Calculations on Pb5 S4 Se1 [I4/mmm, tetragonal] with PET-OMAD-S (machine-learned potential) yield a second-order elastic constant C44 of 11.59 GPa, a Poisson's ratio (Hill) of 0.299, a longitudinal wave speed cL in a polycrystal of 3.293 km/s, a vt (polycrystal) of 1.764 km/s and a θD^el of 197.3 K.
Calculations on Pt1 Se1 Te1 [Pmn2₁, orthorhombic] with r2SCAN yield a ρ_calc of 9.488 g/cm3, a nearest-neighbor distance averaged over all atoms of 2.619 Å, an a of 4.022 Å, a unit cell dimension b of 5.555 Å, a unit cell dimension c of 6.293 Å and a mean distance between the platinum site and the 6 closest atoms of 2.640 Å.
With HSE12s, we obtain for Ag3 Ca1 In1 Sr1 [Cm, monoclinic] a mean density of states in a window of roughly ±0.4 eV centred on EF of 0.476 states/eV per atom and a Sr₂Ag₃In–Ca₂Ag₃In mixing energy (Cm endmembers as reference) of 5.392 meV/atom.
With WC+SOC, we obtain for K1 Sc1 Te2 [R-3m, rhombohedral] a CBM effective mass of 0.64 m0.
Calculations on MgNi3Ag2 [P-3m1] with PBEsol+DMFT yield a largest local d moment surviving at long times in the paramagnet of 0.198 μ_B, a largest instantaneous d-shell moment m_inst of 0.955 μ_B and a ratio of the quasiparticle effective mass to the band mass of 1.764.
With r2SCAN, we obtain for Ag2 Ca1 S2 [I4₁/amd, tetragonal] a CBM effective mass of 0.24 m0.
With MACE-MPA-0 (machine-learned potential), we obtain for Al2 Ta2 Ti1 [P4/mbm, tetragonal] a second-order elastic constant C44 of 138.3 GPa, a Poisson's ratio (Hill) of 0.298, a longitudinal wave speed cL in a polycrystal of 5.833 km/s, a vt (polycrystal) of 3.130 km/s and a θD^el of 405.5 K.
With r2SCAN, we obtain for Mg1 O1 Y3 [Pm-3m, cubic] (on the lattice of MgSc3O) a nearest-neighbor distance averaged over all atoms of 2.425 Å and a mean distance between the yttrium site and the 2 closest atoms of 2.240 Å.
With rigid-ion Morse (force field), we obtain for Sr3ZnO4 [Cmmm] (remark: doubtful: it relaxed to a cell whose proportions differ from the given one's by over 8%; without LO-TO splitting) a highest optical phonon frequency at Γ of 554 1/cm.
Calculations on Cl3 Cs1 [R-3m, rhombohedral] with PBEsol yield a cell volume per atom of 48 Å³ per atom.
Calculations on Ba1 Ca1 Sr2 Te4 [P2/m, monoclinic] with MACE-MPA-0 (machine-learned potential) yield a cell volume per atom of 38 Å³ per atom.
Calculations on Mg1 Rh3 Zr2 [P4/mmm, tetragonal] with optB88-vdW (remark: doubtful: it includes the strain energy of another functional's geometry) yield a ΔEf of -0.8 eV per atom.
With HSE06, we obtain for Cd1 Hg1 S1 Te1 [Pmm2, orthorhombic] a cell volume per atom of 30 Å³ per atom.
Calculations on Mo1 Ta1 W2 [Fm-3m, cubic] (on the lattice of TaNbW2) with PBEsol+SOC yield a calculated electronic band gap of 0.0 eV.
With r2SCAN, we obtain for Ge1 Ni2 Ru2 Si3 Sr2 [C2, monoclinic] a frequency of the lowest Γ-point optical mode (negative values denote imaginary frequencies) of 116.8 1/cm.
With r2SCAN, we obtain for C2 Nb2 Ta1 [R-3m, rhombohedral] a c-axis resistivity scaling figure of merit (ρ0λ) of 9.842 10⁻¹⁶ Ω m².
With r2SCAN, we obtain for As1 N6 P1 Zn4 [Cm, monoclinic] (+2% biaxial strain in the (010) plane, other dimensions held) (remark: without LO-TO splitting) a highest optical phonon frequency at Γ of 913 1/cm.
With r2SCAN, we obtain for F4 H2 K1 Rb1 [I422, tetragonal] (at 2 GPa) a calculated electronic band gap of 8.1 eV.
With PBEsol+U, we obtain for Al4 Eu2 Ni1 Pd1 Zn2 [Amm2, orthorhombic] (remark: doubtful: it includes the strain energy of another functional's geometry) a EuNiZnAl₂–EuPdZnAl₂ mixing energy (I4mm endmembers as reference) of -0.003 meV/atom.
Calculations on Y3AlHf2N4 [Cm] with r2SCAN+D3(BJ) yield a cell volume per atom of 15 Å³ per atom.
Calculations on Br1 Cl3 Pd1 Tl2 [Amm2, orthorhombic] (-0.8% uniaxial strain along [001]) with PBEsol yield a calculated minimum direct energy gap of 1.315 eV.
Calculations on As1 Ga1 In1 P1 [P222₁, orthorhombic] with r2SCAN yield a cell volume per atom of 24 Å³ per atom.
With BEEF-vdW, we obtain for Ga1 Ir1 V1 [P-62m, hexagonal] a cell volume per atom of 14 Å³ per atom.
With PET-OMat-S (machine-learned potential), we obtain for InBSb2 [P-4m2] (+1% uniaxial strain along [100]) a frequency of the lowest Γ-point optical mode (negative values denote imaginary frequencies) of 30.67 1/cm.
With PET-MAD-S 1.6+D3(BJ) (machine-learned potential), we obtain for Cs1 F1 H2 Mg1 [P4/mmm, tetragonal] a second-order elastic constant C44 of 49.88 GPa, a Poisson's ratio (Hill) of 0.189, a longitudinal wave speed cL in a polycrystal of 4.868 km/s, a vt (polycrystal) of 3.013 km/s and a θD^el of 402.7 K.
With r2SCAN, we obtain for Ge1 Li2 Pb1 S1 Se3 [Cm, monoclinic] a CBM effective mass of 0.41 m0.
With HSE06, we obtain for Sc3Pt2Al [Immm] (-3% biaxial strain in the (001) plane) a frequency of the lowest Γ-point optical mode (negative values denote imaginary frequencies) of 57.42 1/cm.
Calculations on Cd4 Mg3 S5 Se2 [R3m, rhombohedral] with r2SCAN yield a ΔEf of -1.1 eV per atom.
With PBEsol, we obtain for As2 K1 Na1 Zn2 [P-3m1, trigonal] a ΔEf of -0.4 eV per atom.
Calculations on In1 N3 Sc2 [Immm, orthorhombic] (at 5 GPa) with PET-OMat-S (machine-learned potential) (remark: without LO-TO splitting) yield a highest optical phonon frequency at Γ of 552 1/cm.
With SevenNet-0 (machine-learned potential), we obtain for BaYBS4 [C2/m] a cell volume per atom of 23 Å³ per atom.
Calculations on chalcopyrite ZnSnN₂ (+2% uniaxial strain along [001], other dimensions held) with HSE06 yield a calculated minimum direct energy gap of 1.077 eV.